DFT results

Formula & Space group & System & Functional & Result \\
\hline
Li2SrNb2S7 & I4/mmm & - & MACE-MPA-0 (machine-learned potential) & wavenumber of the lowest-lying optical phonon at the Brillouin zone centre (negative if imaginary) -138.4 1/cm \\
2H-copper gallium oxide & - & - & MACE-MPA-0 (machine-learned potential) & isotropic shear modulus μ (Hill approximation) 50.71 GPa; Hill-averaged Young's modulus 134.7 GPa; single-crystal elastic constant C11 190.6 GPa; single-crystal elastic constant C12 69.22 GPa; single-crystal elastic constant C13 82.60 GPa; single-crystal elastic constant C33 394.7 GPa \\
GaAlP$_2$ & No. 115 & - & DFT (PBEsol) & average volume per atom 20 Å³/atom \\
PdPtS$_2$ & No. 12 & - & PBE+D3(BJ) & average of the 3 shortest interatomic distances from the S site 2.312 Å \\
alpha-germanium telluride & - & - & r2SCAN meta-GGA & calculated E$_g$^dir 0.844 eV \\
InGaO$_3$ & No. 161 & uniaxial strain ∥ [0001]: +4.5%, transverse dimensions constant & MACE-MPA-0 (machine-learned potential) & wavenumber of the lowest-lying optical phonon at the Brillouin zone centre (negative if imaginary) 115.0 1/cm \\
westerveldite (iron arsenide) & - & biaxially strained by +1.5% in the (001) plane & PET-OMat-S (machine-learned potential) & energy relative to the unstrained structure 4.743 meV atom⁻¹; mean in-plane stress (negative in compression) 3.504 GPa \\
SnCuO2 & Imma & - & rev-vdW-DF2 & ρ$_{calc}$ 5.188 g/cm³; average nearest-neighbor distance 2.024 Å; a 5.360 Å; unit-cell parameter b 5.457 Å; cell parameter along the c axis 9.378 Å; average of the 4 shortest interatomic distances from the Cu site 1.948 Å \\